Simulation summary

r2SCAN gives HfZr2N3 (P-3m1) a N(EF) of 0.32 per eV per atom.
r2SCAN+rVV10 gives C32H34N2O2S2 (P-1, triclinic) a nitrogen 2p occupation number per atom of 3.1, an occupied N 2p band centre relative to the VBM of -6.23 eV, a sulfur 3p occupation number per atom of 3.8 and an occupied S 3p band centre relative to the VBM of -4.25 eV.
HSE06 predicts that NiCuSb (nickel copper antimonide) (F-43m, cubic) has a calculated band-gap energy (incl. SOC) of 0.00 eV.
r2SCAN predicts that the Y-Sc-Ni compound YSc4Ni5 (P4/mmm, tetragonal) has a shortest Sc–Ni bond length of 2.67 angstrom and a shortest Y–Ni bond length of 2.95 angstrom.
r2SCAN+rVV10 predicts that C3H6CdO6 (C2/c, monoclinic) has an avg. Bader charge (Cd) of 1.43 e, an avg. Bader charge (H) of 0.45 e, an avg. Bader charge (C) of 1.13 e and an avg. Bader charge (O) of -1.26 e.
r2SCAN gives CmSiBO5 (P3_1, trigonal) a valence-band effective DOS at 300 K of 3.6e+20 cm^-3, a splitting between the top valence band and the next same-spin band of 0.01 eV and an absolute energy difference between the majority- and minority-spin VBMs of 0.04 eV.
r2SCAN+U gives SrCu(OH)4·H2O (P2/c) a depth of the other spin channel's band edge below the valence band maximum of 0.87 eV and a width of the fully spin-polarized energy window above the CBM of 0.95 eV.
r2SCAN gives TaMo2B4 (tantalum molybdenum boride) (Immm, orthorhombic) an imaginary part of the interband dielectric function at 3 eV of 12 and an imaginary part of the interband dielectric function at 5 eV of 13.